Calculated properties

1. intermetallic HoAuSn in P63mc, hexagonal, 197Au Mössbauer spectrum: DFT-r2SCAN Au Mössbauer ΔEQ 0.33 mm/s, Vzz(Au) 3.08 ×10²¹ V/m², asymmetry parameter η of the Au EFG tensor 0.00
2. CsCrP2S7 in C2, monoclinic, T/K = 300: DFT-r2SCAN κ_lat 0.81 W/(m·K), lattice thermal conductivity κ_pure of isotopically pure material 0.82 W/(m·K), lattice thermal conductivity at a grain size of 100 nm 0.76 W/(m·K), lattice thermal diffusivity αL 0.60 mm²/s, volumetric specific heat at constant volume 1.36 MJ/(m³ K), anharmonic phonon line width in % of frequency (heat-capacity-weighted average) 2.6
3. Rb2CrF8 (rubidium chromium fluoride) in C2/m, monoclinic: r2SCAN shifted to the HSE06 gap index of refraction at 13° to the a-axis for a wavelength of 589 nm 1.60, refractive index at 589 nm at 37° to the c axis 1.68
4. Ca2RhIrSb2 (calcium rhodium iridium antimonide) in Ibam, orthorhombic: DFT-r2SCAN Vzz(Ir) -10.7 ×10²¹ V/m², asymmetry parameter η of the Ir EFG tensor 0.36, size of the Ir NMR quadrupolar coupling CQ 212 MHz, maximum iridium nuclear quadrupole resonance (NQR) frequency 108 MHz
5. CaEuTi2N4 (calcium europium titanium nitride) in Pmm2, orthorhombic: r2SCAN+U molecular-field ordering temperature 36 K, ΘCW 36 K, magnon band width 5.0 meV, spin-wave stiffness constant D 9.3 meV Å², Aex 0.24 pJ/m
6. BaAl2Te4 in P4/nbm, holes: HSE06 with spin–orbit coupling thermopower at 300 K for a doping level of 1e+21 cm⁻³ 45 uV/K
7. Ti6MnGe2 (titanium manganese germanide) in P-62m, hexagonal: r2SCAN with spin–orbit coupling orbital moment of Mn for c-axis magnetisation 0.003 μ_B, orbital moment per Mn atom (M ∥ a) 0.001 μ_B
8. intermetallic PdAuGa2 in C2/m, monoclinic: DFT-r2SCAN size of the Au NMR quadrupolar coupling CQ 422 MHz, maximum gold nuclear quadrupole resonance (NQR) frequency 228 MHz
9. intermetallic HfAuZn2 in P4/mmm, tetragonal: DFT-r2SCAN Vzz(Hf) 6.01 ×10²¹ V/m², size of the Hf NMR quadrupolar coupling CQ 490 MHz, maximum hafnium nuclear quadrupole resonance (NQR) frequency 105 MHz, Vzz(Au) 7.52 ×10²¹ V/m², asymmetry parameter η of the Au EFG tensor 0.00
10. AuZn2 in I4/mmm, 197Au Mössbauer spectrum: DFT-r2SCAN Au Mössbauer ΔEQ -2.23 mm/s, Vzz(Au) -21.0 ×10²¹ V/m², asymmetry parameter η of the Au EFG tensor 0.00
11. MnFeSi (manganese iron silicide) in Pnma, orthorhombic: r2SCAN with spin–orbit coupling orbital magnetic moment of manganese with spins along the b axis 0.025 μ_B, orbital magnetic moment of iron with spins along the b axis 0.053 μ_B, orbital moment of Mn for c-axis magnetisation 0.021 μ_B, orbital moment of Fe for c-axis magnetisation 0.048 μ_B
12. Rb2KF6 (rubidium potassium fluoride) in Amm2, orthorhombic: DFT-HSE06 theoretical energy band gap 4.2 eV
13. Ge3Sb4O12 in I-43d, cubic, T/K = 600: DFT-r2SCAN coherence contribution to lattice thermal conductivity in percent 34
14. orthorhombic Ba2SiO4 in Pnma, C on O's site, site 4c at 0.49 0.25 0.58: r2SCAN with HSE06 band edges zero-phonon line (ZPL) for electron capture at q = +1 3.66 eV
15. In2O3 (indium oxide) in Pbcn, orthorhombic, Sn_{In} defect, in the growth regime where the defect forms most readily: r2SCAN with HSE06 band edges (remark: further charges may be stable; Its formation energy is below zero at every Fermi level, so either the crystal takes up this defect in bulk, or a competing phase that would limit it isn't listed) formation energy ΔEf with the Fermi level at the center of the bandgap -1.74 eV
16. Ga7Se10 (gallium selenide) in R32, rhombohedral, electrons: r2SCAN with spin–orbit coupling peak relaxation-time-normalized power factor at 300 K 15 ×10¹⁰ W/(m K² s), peak relaxation-time-normalized power factor at 600 K 21 ×10¹⁰ W/(m K² s), peak relaxation-time-normalized power factor at 900 K 23 ×10¹⁰ W/(m K² s)